alpha-quartz silica in P3<sub>2</sub>21, interstitial hydrogen atom next to carbon replacing silicon (H<sub>i</sub>–C<sub>Si</sub>), charge 0, spin 1/2, about C1 symmetry, nucleus: Si with 4 O at 1.61 to 1.65 Å, 2.66 Å from the atom with the most spin by PBEsol on HSE06 geometries (remark: this charge is never the stable one; the isotropic part lacks core polarization) -> Si-29 contact hyperfine constant -12.0 MHz, anisotropic ²⁹Si hyperfine constant b (A∥ = a + 2b) -1.85 MHz
a-InGaZnO<sub>4</sub> model prepared by cooling at 3 K/ps, In atom (bonded to 6 O at 2.09 to 2.28 Å), pristine, quenched model 7 by LAK on r2SCAN geometries (remark: such values missed their lab check, which had only other elements; a learned potential made the glass) -> quadrupole coupling constant C_Q of ¹¹⁵In -168 MHz